## IrAl (Pm-3m), free-standing 0.64 nm thick (110) film, 3 atomic layers, with 7.9 N atoms/nm² adsorbed in an ordered layer on the top face
PBEsol on rescaled r2SCAN geometries results
remark: this method missed its lab check on elements' work functions
average work function of the top and bottom surfaces: 5.52 eV

## adlayer of dmap on Ni(111), 1.32 nm² cell, dmap: 1-dimethylamino-2-propoxide
rev-vdW-DF2 results
Φ at 0.8 adsorbates per nm²: 4.13 eV
average net Bader charge on each adsorbate at 0.8 nm^-2: -0.43 e
Φ at 1.5 adsorbates per nm²: 3.39 eV
average net Bader charge on each adsorbate at 1.5 nm^-2: -0.49 e
Φ at 2.3 adsorbates per nm²: 2.90 eV
average net Bader charge on each adsorbate at 2.3 nm^-2: -0.53 e

## ruthenium aluminide (RuAl) (Pm-3m, No. 221), freestanding 0.63 nm (110) film, thickness of 3 atomic planes
RPBE on rescaled r2SCAN geometries results
remark: this method missed its lab check on elements' work functions
WF: 4.58 eV

## Ir (Fm-3m), free-standing 0.45 nm diameter [110] nanowire, 3 atoms per repeat
PBEsol on rescaled r2SCAN geometries results
remark: this method missed its lab check on elements' work functions; the relaxation wasn't fully converged
WF: 5.21 eV

## adlayer of TiCp on Si-terminated C54-TiSi2(111), lateral cell area: 1.82 nm²
rev-vdW-DF2 results
Φ at 2.2 adsorbates per nm²: 4.11 eV
average net Bader charge on each adsorbate at 2.2 nm^-2: 0.75 e
Φ at 2.8 adsorbates per nm²: 4.10 eV
average net Bader charge on each adsorbate at 2.8 nm^-2: 0.72 e
Φ at 3.3 adsorbates per nm²: 4.08 eV
average net Bader charge on each adsorbate at 3.3 nm^-2: 0.70 e

## cobalt aluminide (CoAl) (Pm-3m, No. 221), free-standing wire, 1.31 nm across and running along [110],, 48 atoms/cell, cell formula Al<sub>24</sub>Co<sub>24</sub>
PBEsol results
remark: this method missed its lab check on elements' work functions
WF: 4.39 eV

## Ru(10-11) surface with a cyclopentadienyl adlayer, lateral cell area: 1.59 nm²
rev-vdW-DF2 results
Φ at 0.6 adsorbates per nm²: 4.69 eV
average net Bader charge on each adsorbate at 0.6 nm^-2: -0.51 e
Φ at 1.3 adsorbates per nm²: 4.26 eV
average net Bader charge on each adsorbate at 1.3 nm^-2: -0.57 e
Φ at 1.9 adsorbates per nm²: 3.95 eV
average net Bader charge on each adsorbate at 1.9 nm^-2: -0.59 e

## molybdenum (Mo) (Im-3m, No. 229), free-standing wire, 0.47 nm across and running along [111],, 3 atoms per unit cell
r²SCAN results
remark: this method missed its lab check on elements' work functions; the relaxation wasn't fully converged; magnetic here, unlike the bulk, perhaps spuriously
WF: 4.07 eV